Computed values

compound & system & method & remark & isotropic ⁶⁹Ga hyperfine coupling [MHz] & principal ⁶⁹Ga hyperfine value (smallest in size) [MHz] & principal ⁶⁹Ga hyperfine value (middle in size) [MHz] & principal ⁶⁹Ga hyperfine value (largest in size) [MHz] \\
\hline
amorphous InGaZnO4 of low density (4.75 g/cm³) & Ga atom (neighbours O at 1.82, 1.83, 1.85 and 1.88 Å; nearest metal Ga at 2.85 Å; 4.77 Å from the defect) at an O vacancy holding one H (charge 0; as H on metal; the missing O was bonded to 2 In and 1 Ga; nearest metals Ga at 1.7 Å, In at 2.7 Å, Zn at 3.3 Å, Ga at 3.3 Å and In at 3.4 Å) & HSE06 on r²SCAN geometries & not checked against measurements; a learned potential made the glass; this method's Ga and In couplings were 30 to 70% too small in two measured radicals; the isotropic part lacks core polarization & 44.7 & 42.4 & 42.8 & 48.9 \\
amorphous Ga-Zn oxide (Ga:Zn = 5:1) & Ga atom (neighbours O at 1.77, 1.89 and 1.90 Å; nearest metal Ga at 2.51 Å; 2.41 Å from the defect) at an O vacancy holding one H (charge 0; as H on metal; the missing O was bonded to 3 Ga; nearest metals Ga at 1.7 Å, Ga at 1.8 Å, Ga at 2.4 Å, Ga at 3.4 Å and Ga at 3.7 Å) & r2SCAN & not checked against measurements; a learned potential made the glass; this method's Ga and In couplings were 30 to 70% too small in two measured radicals; the isotropic part lacks core polarization; this form is never the stable one in HSE06 & 560 & 495 & 503 & 682 \\
amorphous Ga2O3 & Ga atom (neighbours O at 1.81, 1.86, 1.93 and 1.98 Å; nearest metal Ga at 2.94 Å; 4.92 Å from the defect) at an O vacancy (charge +1; the missing O was bonded to 3 Ga; nearest metals Ga at 1.8 Å, Ga at 1.8 Å, Ga at 1.9 Å, Ga at 3.4 Å and Ga at 3.5 Å) & r2SCAN & not checked against measurements; a learned potential made the glass; this method's Ga and In couplings were 30 to 70% too small in two measured radicals; the isotropic part lacks core polarization; this form is never the stable one in HSE06 & 40.9 & 38.7 & 39.0 & 45.2 \\
a-InGaZnO (In:Ga:Zn = 1:2:1) & Ga atom (neighbours O at 1.85, 1.86, 1.89 and 1.90 Å; nearest metal Zn at 2.79 Å; 2.99 Å from the defect) at interstitial H (charge 0; as H on metal; nearest metals Zn at 1.8 Å, Ga at 2.5 Å, Ga at 2.9 Å, Ga at 3.0 Å and Ga at 3.1 Å) & HSE06 on r²SCAN geometries & a learned potential made the glass; this method's Ga and In couplings were 30 to 70% too small in two measured radicals; the isotropic part lacks core polarization; this form is never the stable one in HSE06 & -16.8 & -16.3 & -17.0 & -17.2 \\
a-InGaO (In:Ga = 1:5) & Ga atom (neighbours O at 1.81, 1.85, 1.85 and 1.87 Å; nearest metal Ga at 3.03 Å; 4.96 Å from the defect) at an O vacancy holding one H (charge 0; as H on metal; the missing O was bonded to 1 In and 3 Ga; nearest metals Ga at 1.9 Å, Ga at 2.1 Å, In at 2.3 Å, Ga at 2.3 Å and In at 3.5 Å) & r2SCAN & not checked against measurements; a learned potential made the glass; it may ionize in a larger cell; this method's Ga and In couplings were 30 to 70% too small in two measured radicals; the isotropic part lacks core polarization; this form is never the stable one in HSE06 & 136 & 131 & 131 & 144 \\
a-GaZnO (Ga:Zn = 2:1) & Ga atom (neighbours O at 1.81, 1.84, 1.86 and 1.86 Å; nearest metal Zn at 3.12 Å; 4.67 Å from the defect) at an O vacancy (charge +1; the missing O was bonded to 2 Ga and 1 Zn; nearest metals Zn at 1.6 Å, Ga at 1.7 Å, Ga at 3.1 Å, Ga at 3.3 Å and Ga at 3.3 Å) & LAK on r²SCAN geometries & not checked against measurements; a learned potential made the glass; the isotropic part lacks core polarization; this form is never the stable one in HSE06 & 42.5 & 40.8 & 41.1 & 45.6 \\